Calculated properties

Crystal & Symmetry & System & Theory & Remark & Result \\
\hline
Sn₂Pb₃MgTe₆ & No. 156 & - & PET-OMat-S (machine-learned potential) & - & formation energy -0.43 eV/atom \\
CsSe₃ & No. 2 & - & TASK & - & calculated smallest direct gap 1.624 eV \\
GaAl3B2N6 & P3m1 & at 10 GPa & optB88-vdW & - & hole mass (harmonic mean over directions) 0.855 m_e \\
RhLaMg₂ & No. 63 & - & PBEsol & - & formation energy -0.43 eV/atom \\
Ga₄CdSb₄S & No. 160 & uniaxial strain ε = +2.4% along [11-20] & HSE06 & - & calculated band gap 0.63 eV \\
PdIrScB₂ & No. 119 & using the ScIrCoB₂ cell parameters & MACE-MPA-0 (machine-learned potential) & - & elastic constant C44 113.8 GPa; Poisson's ratio (Hill average) 0.376; longitudinal speed of sound in a polycrystal 6.911 km/s; transverse speed of sound in a polycrystal 3.076 km/s; elastic Debye temperature 462.2 K \\
Au5ScS4 & P-1 & - & PET-MAD-S 1.6 (machine-learned potential) & - & formation energy -0.50 eV/atom \\
Mo₂Zr₄C₃ & No. 156 & - & v2-sregTM & - & density of states within about 0.2 eV of the Fermi level 1.005 states/eV per atom \\
TiZr₂TaN₂ & No. 38 & - & mBEEF & - & formation energy -1.20 eV/atom \\
AlFe₂Se₂ & No. 139 & - & PBEsol & - & net magnetic moment 1.12 μB/atom \\
Mn5PdCo6 & Cmmm & - & MACE-MPA-0 (machine-learned potential) & - & lowest optical phonon at the zone centre (negative if imaginary) 80.13 cm⁻¹ \\
Nb4Ta3Mo2 & P-3m1 & at 8 GPa & WC+SOC & doubtful & density of states within about 0.2 eV of the Fermi level 0.993 states/eV per atom \\
Pd₂CoFe & No. 156 & - & EAM (force field) & - & volume 13.2 Å³/atom \\
Co₂V₃ & No. 123 & - & EV93 & - & density of states within about 0.2 eV of the Fermi level 0.963 states/eV per atom; spin polarisation near the Fermi level 56.17 %; largest spin moment on one atom 1.320 μB \\
C₃F₃BrN₂S₃ & No. 11 & - & rVV10 & - & volume 17.7 Å³/atom \\
ZnGa₂Se₄ (zinc selenogallate) & No. 227 & uniaxial strain ε = -4.5% along [110] & N12 & - & energy relative to the unstrained cell 11.97 meV/atom; uniaxial stress, positive in tension -3.936 GPa \\